an NbOI2-type monolayer of TaOClBr (Cl above, Br below), relaxed from a polar start by PBEsol with spin-orbit coupling (remark: not checked against measurements; it has no polar well) => valence band maximum relative to the vacuum above (at 0.50 of the way from X to S) -5.710 eV, CB edge position (Y point) vs. top vacuum level -4.898 eV
fluorite ceric oxide, cerium-site silver by DD-RSH-CAM (remark: this charge state isn't settled) => closest silver–oxygen distance, charge state +5 1.91 Å, Ag displacement from the ideal lattice site, charge state +5 0.97 Å, closest silver–oxygen distance, charge state +4 1.93 Å, Ag displacement from the ideal lattice site, charge state +4 0.87 Å
amorphous gallium-zinc oxide (2:1 Ga:Zn), Ga atom (neighbours O at 1.82, 1.85, 1.90 and 1.91 Å; nearest metal Ga at 3.02 Å; 2.16 Å from the defect) at an O vacancy (charge +2; the missing O was bonded to 2 Ga and 2 Zn; nearest metals Ga at 2.2 Å, Zn at 2.4 Å, Ga at 2.4 Å, Zn at 2.7 Å and Zn at 2.8 Å) by LAK ΔSCF on r²SCAN geometries (remark: not checked against measurements; a learned potential made the glass; without the cell's charged background, about 0.2 eV higher per unit of positive charge) => Ga 2p XPS binding energy shift vs. the mean over Ga atoms in the defect-free film 0.67 eV
carborundum in #216, Nb_Si substitutional defect in the Si core of a pure-edge Lomer dislocation, Burgers vector 1/2⟨110⟩, line along ⟨110⟩, glide plane (001), core structure: 5/7 ring, one defect per 12.3 Å of line by r²SCAN (remark: not checked against measurements; the crystal between the cell's cores is strongly sheared) => +1/0 charge-state transition energy at the dislocation core, referenced to the bulk valence band edge 1.41 eV
zinc-blende GaAs in F-43m, Mg on Ga's site next to Si on Ga's site, charge 0, Cs symmetry, local vibrational mode: the 3rd highest of 6 by HSE06 at r²SCAN's lattice => ω_harm (64-site cell, 1 k-point) 379 1/cm
the reaction TiCpCl3(g) + 5 Al(C2H5)3(g) → Al3Ti(s) + AlCp(g) + AlCl3(g) + 15 C2H4(g) + 15/2 H2(g) by ωB97M(2) with measured sublimation enthalpies and rev-vdW-DF2's formation energy of the solid (remark: the same calculation in ωB97M-V missed its lab check) => change in enthalpy on reaction, ΔH, at 298 K 12.91 eV
oxygen loss from adsorbed HCHO (HCHO* → CH2* + O*) on the Ir(111) slab carrying 1.9 preadsorbed C5H4Me groups per nm², 1.61 nm² cell by harmonic transition-state theory on RPBE//rev-vdW-DF2 (remark: any barrier to entering the layer is left out) => base-10 logarithm of the reaction probability per incident gas molecule at 300 °C, if not blocked by the layer -13.0
antipolar orthorhombic (Pbca) HfO2 with La on 12.5% of the cation sites and compensating vacancies on 3.12% of the O sites, with the dopants filling adjacent cation planes in turn, normal to the polar phase's a axis, stress-free, Hf28La4O62 cell by r²SCAN (remark: not checked against measurements) => theoretical band-gap energy (counting any defect levels) 4.5 eV
HfZrO4 in Pc, Sc on Hf's site next to a vacancy of O, polar orthorhombic phase, Hf and Zr in alternate (001) planes, charge +2, spin 1/2, on the O site with 2 Hf and 1 Zr at a mean 2.11 Å, about C1 symmetry, nucleus: Hf with 7 O at 2.06 to 2.26 Å, 3.16 Å from the atom with the most spin by r²SCAN on HSE06 geometries => Voronoi atomic spin population ρ -0.004 electrons
amorphous indium-zinc oxide (5:1 In:Zn), O atom (bonded to 4 In; 3.35 Å from the defect) at interstitial H (charge -1; as H on metal; nearest metals In at 1.9 Å, In at 1.9 Å, In at 3.2 Å, In at 3.2 Å and In at 3.5 Å) by r²SCAN (remark: such values missed their lab check; a learned potential made the glass; usually not the lowest form at this charge; includes a lasting rearrangement of the glass) => ¹⁷O quadrupolar coupling constant C_Q 4.15 MHz, electric field gradient asymmetry parameter 0.80
homogeneous gas reaction in which MoO(CH3)2Cl2 and Al(CH3)3 swap ligands to yield MoO(CH3)3Cl and Al(CH3)2Cl by transition-state theory with Eckart tunneling on PW6B95-D3(BJ)//ωB97X-D3(BJ) (ωB97X-V for some structures) (remark: not checked against measurements; overstated, as the saddle lies below the reactants) => log10(k_∞/cm³ molecule⁻¹ s⁻¹) at 100 °C -12.3, log10(k_∞/cm³ molecule⁻¹ s⁻¹) at 200 °C -13.0, log10(k_∞/cm³ molecule⁻¹ s⁻¹) at 300 °C -13.5, log10(k_∞/cm³ molecule⁻¹ s⁻¹) at 400 °C -13.8
amorphous-phase Ga2O3, Ga atom (bonded to 6 O; 3.21 Å from the defect) at an O vacancy (charge 0; the missing O was bonded to 3 Ga; nearest metals Ga at 1.7 Å, Ga at 1.7 Å, Ga at 2.1 Å, Ga at 3.1 Å and Ga at 3.2 Å) by r²SCAN (remark: not checked against measurements; a learned potential made the glass; with the core hole its sign may differ) => Ga 1s BE shift (initial state only) vs. mean Ga BE of the defect-free film -0.25 eV, ΔE_B(Ga 1s, initial state) with respect to the same site in the defect-free cell 0.07 eV
wurtzite aluminium nitride, nitrogen-site oxygen neighboring aluminum-site silicon, charge +1, spin 1/2, about Cs symmetry, nucleus: O with 3 Al at 1.82 Å, part of the defect, 2.6 Å from the atom with the most spin by HSE (remark: this charge is never the stable one) => smallest-magnitude principal value of the ¹⁷O hyperfine tensor -135 MHz, ¹⁷O principal hyperfine coupling constant (middle by magnitude) -135 MHz, largest-magnitude principal value of the ¹⁷O hyperfine tensor -194 MHz, core correction A_1c to the ¹⁷O Fermi-contact hyperfine coupling 13.9 MHz
H-decorated O vacancy near the interface of amorphous ZrO2 on amorphous Al2O3, 0.1 Å into the amorphous Al2O3 from interface 1 by r²SCAN (remark: one site in one model; the passivant doesn't stay bonded at the defect; its depth differs with its charge; this method missed its lab check) => equilibrium O-H bond length, charge state +3 0.996 Å, harmonic O–H stretching wavenumber in charge state +3 3085 1/cm, anharmonic ν(O-H), q = +3 2710 1/cm, harmonic ω(O-D) at charge state +3 2246 1/cm, anharmonic O-deuterium stretching vibrational frequency in the +3 charge state 2051 1/cm
β-trisilicon tetranitride, silicon-site technetium, net spin 1 μB at charge +2 and 2 μB at charge +1 by HSE (remark: such values missed their lab check) => emission linewidth at 0 K for electron capture by the +2 charge state 0.52 eV
hexagonal gallium mononitride, gallium-site zinc neighboring a vacant gallium site, net spin 3 μB at charge -1 and 2 μB at charge -2 by HSE (remark: the spin is unsure; the pair isn't bound at some charges; such energies were too low in their lab check) => vertical PL energy, conduction band electron captured by the defect at q = -1 0.99 eV, vertical electron photoionization energy of the defect in charge state -2 2.01 eV, vertical emission energy for radiative capture of a hole by the defect in charge state -2 1.20 eV, Franck-Condon photoionization energy for hole release from charge -1 2.22 eV
Sb_2O≡Ga• centre near the interface of Al2O3 on Ga-terminated GaSb(001), 0.2 Å into the GaSb from interface 1, the upper cation-terminated (001) face of GaSb against Al2O3, total charge 0, reaction: Ga• + H2O → Ga-OH + H by r²SCAN (remark: one path at one site in one model; more than one step, with one saddle converged; the released atom ends up bonded, not free; the reactants have a lower arrangement; not checked against measurements) => E_a (forward) 0.41 eV
vitreous MgSiO3, one Ar atom, at one cell's lowest site, centred 2.47 Å from the nearest atom of the undisturbed glass, closest contact Ar to O 2.74 Å, at rest by r²SCAN+rVV10 (remark: a learned potential made the glass; bonds of the glass change) => guest harm. vib. freq. (highest, glass fixed) 200 1/cm, 2nd highest harmonic frequency from the guest-only partial Hessian 140 1/cm, 3rd highest harmonic frequency of the guest (host atoms fixed) 100 1/cm
acid hydrolysis of the Si–C bond in the low-k organosilicate cluster model Si(OH)3-CH3 by aqueous H3O⁺, 6 further explicit waters, etchant at 1 mol/L, an alternative to the lowest path found, direct path with no adduct by ωB97M-V/SMD//B3LYP-D4 (remark: this method missed its lab check; probably too high, as the hydronium must stay beside the bond) => effective activation Gibbs energy at 25 °C (maximum rise above the lowest preceding minimum, reactants included) 177.6 kJ/mol
hexagonal SiC (4H, P6₃mc) containing 7.6×10²⁰ Pb atoms/cm³ in place of 1.56% of the Si atoms, periodic array of neutral dopants, site beside 4 C (hexagonal), at the undoped r2SCAN lattice, site symmetry 3m, no spin-orbit coupling by HSE06 on r²SCAN geometries (remark: not checked against measurements) => theoretical host E_g without dopants 3.136 eV
argutite (germanium(IV) oxide), germanium-site cadmium, charge -1, spin 1/2, about D2h symmetry, nucleus: O with 2 Ge at 1.79 Å and 1 Cd at 2.11 Å, 2.11 Å from the atom with the most spin, mean of 2 alike by r²SCAN on HSE06 geometries (remark: the sign means little, as η is near 1) => oxygen-17 quadrupole coupling constant (QCC) 6.48 MHz
gaseous BMe2(OtBu), name: (tert-butoxy)dimethylborane by binary-encounter-Bethe (BEB) theory on G0W0 levels//ωB97X-D3(BJ) (remark: not checked against measurements) => energy of the electron-impact ionisation cross-section maximum 75 eV
c-elemental silicon, substitutional gold neighboring substitutional indium, charge -1, spin 1/2, about Cs symmetry, nucleus: Si with 3 Si at 2.33 to 2.36 Å and 1 In at 2.54 Å, 4.57 Å from the atom with the most spin, mean of 2 alike by DD-PBE0 on HSE06 geometries => Voronoi atomic spin population ρ 0.029 electrons
layered hexagonal Zn0.67Mg0.33O, held flat, with La substituted on 12.5% of cation sites and 6.25% of cation sites left vacant for charge compensation, stress-free, one quasi-random Zn23Mg16La6O48 cell by r²SCAN+rVV10 (remark: not checked against measurements) => a lattice parameter 3.500 Å, c 4.505 Å